r²SCAN gives BaSrAg2S2F2 (space group P4mm) a bulk/shear modulus ratio of 2.15, a vl of 4.19 km/s, a vt of 2.24 km/s, a mean acoustic wave velocity of 2.51 km/s, a Debye temperature of 275 K and a minimum lattice thermal conductivity of 0.66 W m-1 K-1.
r²SCAN predicts that Dy2Te4O11 (space group C2/c) has a bulk/shear modulus ratio of 1.49, a vl of 4.19 km/s, a vt of 2.50 km/s, a mean acoustic wave velocity of 2.76 km/s, a Debye temperature of 337 K and a minimum lattice thermal conductivity of 0.86 W m-1 K-1.
r2SCAN+U gives RbVOF3 (space group Pbam) a bulk/shear modulus ratio of 1.89, a vl of 4.08 km/s, a vt of 2.27 km/s, a mean acoustic wave velocity of 2.53 km/s, a Debye temperature of 299 K and a minimum lattice thermal conductivity of 0.75 W m-1 K-1.
r²SCAN predicts that V3WMo4 (space group P4/mmm) (remark: metallic, and in good metals electrons carry most of the heat) has a bulk/shear modulus ratio of 2.66, a vl of 6.11 km/s, a vt of 3.06 km/s, a mean acoustic wave velocity of 3.43 km/s, a Debye temperature of 417 K and a minimum lattice thermal conductivity of 1.1 W m-1 K-1.
r²SCAN gives Ca2Ru2Si2B (space group C2/m) (remark: metallic, and in good metals electrons carry most of the heat) a bulk/shear modulus ratio of 1.63, a vl of 5.95 km/s, a vt of 3.46 km/s, a mean acoustic wave velocity of 3.83 km/s, a Debye temperature of 437 K and a minimum lattice thermal conductivity of 1.1 W m-1 K-1.
r²SCAN gives SrMgNiZn2 (space group Imm2) (remark: metallic, and in good metals electrons carry most of the heat) a bulk/shear modulus ratio of 2.53, a vl of 3.99 km/s, a vt of 2.03 km/s, a mean acoustic wave velocity of 2.28 km/s, a Debye temperature of 249 K and a minimum lattice thermal conductivity of 0.60 W m-1 K-1.
r²SCAN gives La3CdAlS7 (space group P63) a bulk/shear modulus ratio of 2.06, a vl of 4.54 km/s, a vt of 2.47 km/s, a mean acoustic wave velocity of 2.75 km/s, a Debye temperature of 286 K and a minimum lattice thermal conductivity of 0.64 W m-1 K-1.
r2SCAN+U gives CuCo11O16 (space group P2/m) a bulk/shear modulus ratio of 2.52, a vl of 7.39 km/s, a vt of 3.77 km/s, a mean acoustic wave velocity of 4.22 km/s, a Debye temperature of 593 K and a minimum lattice thermal conductivity of 1.8 W m-1 K-1.
r2SCAN+rVV10 gives BeGeSb2 (space group I-42d) a bulk/shear modulus ratio of 1.44, a vl of 4.63 km/s, a vt of 2.78 km/s, a mean acoustic wave velocity of 3.08 km/s, a Debye temperature of 313 K and a minimum lattice thermal conductivity of 0.66 W m-1 K-1.
r²SCAN predicts that YNb2Fe9 (space group R-3m) (remark: metallic, and in good metals electrons carry most of the heat) has a bulk/shear modulus ratio of 1.71, a vl of 5.90 km/s, a vt of 3.38 km/s, a mean acoustic wave velocity of 3.76 km/s, a Debye temperature of 464 K and a minimum lattice thermal conductivity of 1.2 W m-1 K-1.
r²SCAN gives HfZn22 (space group Fd-3m) (remark: metallic, and in good metals electrons carry most of the heat) a bulk/shear modulus ratio of 1.85, a vl of 4.58 km/s, a vt of 2.57 km/s, a mean acoustic wave velocity of 2.86 km/s, a Debye temperature of 348 K and a minimum lattice thermal conductivity of 0.91 W m-1 K-1.
r2SCAN+rVV10 gives Sc7CBr12 (space group R3) a bulk/shear modulus ratio of 1.37, a vl of 3.85 km/s, a vt of 2.34 km/s, a mean acoustic wave velocity of 2.59 km/s, a Debye temperature of 265 K and a minimum lattice thermal conductivity of 0.56 W m-1 K-1.
r2SCAN+U predicts that PbV2(P2O7)2 (space group P-1) has a bulk/shear modulus ratio of 1.85, a vl of 5.70 km/s, a vt of 3.20 km/s, a mean acoustic wave velocity of 3.56 km/s, a Debye temperature of 457 K and a minimum lattice thermal conductivity of 1.3 W m-1 K-1.
r2SCAN+U gives Ni2GeF8 (space group C2/m) a bulk/shear modulus ratio of 2.35, a vl of 5.47 km/s, a vt of 2.85 km/s, a mean acoustic wave velocity of 3.19 km/s, a Debye temperature of 425 K and a minimum lattice thermal conductivity of 1.2 W m-1 K-1.
r²SCAN predicts that dysprosium tungstate (Dy2W3O12) (space group C2/c) has a bulk/shear modulus ratio of 2.04, a vl of 4.18 km/s, a vt of 2.28 km/s, a mean acoustic wave velocity of 2.54 km/s, a Debye temperature of 318 K and a minimum lattice thermal conductivity of 0.86 W m-1 K-1.
r²SCAN gives Sc2CoNiAl4 (space group Amm2) (remark: metallic, and in good metals electrons carry most of the heat) a bulk/shear modulus ratio of 1.70, a vl of 6.98 km/s, a vt of 4.01 km/s, a mean acoustic wave velocity of 4.45 km/s, a Debye temperature of 529 K and a minimum lattice thermal conductivity of 1.3 W m-1 K-1.